We ran GGA-PBEsol on a zirconium dopant on a titanium site in cubic Ti6Rh7Al16 in Fm-3m, #225 (1-in-6 replacement) and found that its density of electronic states g(E) within roughly 0.4 eV on either side of the Fermi level is 0.550 states/eV per atom. When neutral tantalum on the tungsten site in tetragonal Ta2WRu9 in P4/mmm, #123 (48-atom simulation cell) is calculated with GGA-PBEsol, the density of electronic states g(E) within roughly 0.4 eV on either side of the Fermi level is 1.048 states/eV per atom. When neutral hydrogen at an interstitial site in orthorhombic MgAg14Al in Amm2, #38 (32-atom simulation cell) is calculated with r²SCAN, the density of electronic states g(E) within roughly 0.4 eV on either side of the Fermi level is 0.278 states/eV per atom. When Ag substituting for Ni (site 1 of 4) in Fe6PtPdNi4 in P4mm (25% Ag) is calculated with r²SCAN, the density of electronic states g(E) within roughly 0.4 eV on either side of the Fermi level is 0.698 states/eV per atom, the spin polarization around the Fermi energy is -59.14 %, the total magnetic moment per cell is 20.78 Bohr magnetons and the highest spin magnetic moment among all atomic sites is 3.114 Bohr magnetons. When hexagonal ScCu3Ga2 in P63/mmc, #194 is calculated with r²SCAN, the density of electronic states g(E) within roughly 0.4 eV on either side of the Fermi level is 0.346 states/eV per atom. When a neutral aluminum vacancy (site 1 of 6) in trigonal NiCu3Al6 in P3m1, #156 (30-atom simulation cell) is calculated with GGA-PBEsol, the density of electronic states g(E) within roughly 0.4 eV on either side of the Fermi level is 0.201 states/eV per atom. When a gallium dopant on a germanium site in orthorhombic BaPd3Ge in Imma, #74 (1-in-6 replacement) is calculated with r²SCAN+rVV10, the density of electronic states g(E) within roughly 0.4 eV on either side of the Fermi level is 0.370 states/eV per atom. When orthorhombic SnW2MoS8 in Pmm2, #25 is calculated with BEEF-vdW, the density of electronic states g(E) within roughly 0.4 eV on either side of the Fermi level is 0.207 states/eV per atom. We ran r²SCAN+SOC on a neutral gallium vacancy (11-fold site) in rhombohedral Pt6Ga8Si in R-3, #148 (30-atom simulation cell) and found that its density of electronic states g(E) within roughly 0.4 eV on either side of the Fermi level is 0.225 states/eV per atom. We ran DFT-LDA on trigonal Co2AgCu3 in P3m1, #156 and found that its density of electronic states g(E) within roughly 0.4 eV on either side of the Fermi level is 0.552 states/eV per atom, its spin polarization around the Fermi energy is -42.57 % and its highest spin magnetic moment among all atomic sites is 1.703 Bohr magnetons. We ran MS-B86bl on a neutral calcium self-interstitial in tetragonal Ca6As3O2 in I4/mmm, #139 (33-atom simulation cell) and found that its density of electronic states g(E) within roughly 0.4 eV on either side of the Fermi level is 0.370 states/eV per atom. When a neutral germanium vacancy (site 11 of 14) in monoclinic SnGe7 in Pm, #6 (32-atom simulation cell) is calculated with r²SCAN, the density of electronic states g(E) within roughly 0.4 eV on either side of the Fermi level is 0.162 states/eV per atom.